Simulation summary

Task: estimate the DFT (PBEsol) result for adsorbed Br* on the (100) facet of Cu (copper) (Fm-3m, No. 225) (unreconstructed, with the step along [011], on the vicinal (9 -1 1) surface with terraces 11.4 Å wide, one Br per 7.6 Å of step, with Br at the step, bonded to 1 Cu of the step's edge).
Answer: height h above the ideal (unrelaxed) step edge 1.85 Å, in-plane offset Δx from the unrelaxed step edge in the step-down direction 1.13 Å and nearest Br–Cu separation 2.24 Å